First-principles data

Within DFT (r2SCAN), Zn₄Cu₇Mn (P1̄, triclinic) is found to have a plasma frequency ωp of 5.02 eV, an RMS Fermi velocity of 6.73 ×10⁵ m/s, a ρ·λ of 14.3 ×10⁻¹⁶ Ω m², a lowest free-carrier plasma energy of 4.32 eV, a largest principal plasma frequency of 5.48 eV and a best-axis ρλ of 12.4 ×10⁻¹⁶ Ω m².
Pd2PtZn (P4/mmm) was studied in DFT (r2SCAN), where its plasma frequency ωp equals 6.00 eV, its RMS Fermi velocity equals 4.36 ×10⁵ m/s, its ρ·λ equals 6.89 ×10⁻¹⁶ Ω m², its lowest free-carrier plasma energy equals 5.85 eV, its largest principal plasma frequency equals 6.29 eV and its best-axis ρλ equals 6.35 ×10⁻¹⁶ Ω m².
Zn₂Rh₃Ge (P3̄m1, trigonal) was studied in DFT (r2SCAN), where its plasma frequency ωp equals 4.46 eV, its RMS Fermi velocity equals 6.76 ×10⁵ m/s, its ρ·λ equals 19.5 ×10⁻¹⁶ Ω m², its lowest free-carrier plasma energy equals 3.22 eV, its largest principal plasma frequency equals 4.97 eV and its best-axis ρλ equals 16.5 ×10⁻¹⁶ Ω m².
Al₅Ir₆Hf (Immm, orthorhombic) was studied in DFT (r2SCAN), where its plasma frequency ωp equals 4.23 eV, its RMS Fermi velocity equals 6.40 ×10⁵ m/s, its ρ·λ equals 18.0 ×10⁻¹⁶ Ω m², its lowest free-carrier plasma energy equals 2.64 eV, its largest principal plasma frequency equals 6.14 eV and its best-axis ρλ equals 8.39 ×10⁻¹⁶ Ω m².
V11W2 (R-3m) was studied in DFT (r2SCAN), where its plasma frequency ωp equals 2.58 eV, its RMS Fermi velocity equals 2.48 ×10⁵ m/s, its ρ·λ equals 21.0 ×10⁻¹⁶ Ω m², its lowest free-carrier plasma energy equals 2.51 eV, its largest principal plasma frequency equals 2.71 eV and its best-axis ρλ equals 20.2 ×10⁻¹⁶ Ω m².
Within DFT (r2SCAN), RuMnLa (Imma, orthorhombic) is found to have a plasma frequency ωp of 2.78 eV, an RMS Fermi velocity of 2.98 ×10⁵ m/s, a ρ·λ of 20.7 ×10⁻¹⁶ Ω m², a lowest free-carrier plasma energy of 2.08 eV, a largest principal plasma frequency of 3.10 eV and a best-axis ρλ of 16.6 ×10⁻¹⁶ Ω m².
Y2Mg3Pd2 (C2/m) was studied in DFT (r2SCAN), where its plasma frequency ωp equals 3.87 eV, its RMS Fermi velocity equals 4.97 ×10⁵ m/s, its ρ·λ equals 17.9 ×10⁻¹⁶ Ω m², its lowest free-carrier plasma energy equals 2.85 eV, its largest principal plasma frequency equals 4.95 eV and its best-axis ρλ equals 11.8 ×10⁻¹⁶ Ω m².
Within DFT (r2SCAN), InNiCa (C2/m, monoclinic) is found to have a plasma frequency ωp of 3.78 eV, an RMS Fermi velocity of 5.03 ×10⁵ m/s, a ρ·λ of 18.9 ×10⁻¹⁶ Ω m², a lowest free-carrier plasma energy of 2.72 eV, a largest principal plasma frequency of 4.52 eV and a best-axis ρλ of 13.5 ×10⁻¹⁶ Ω m².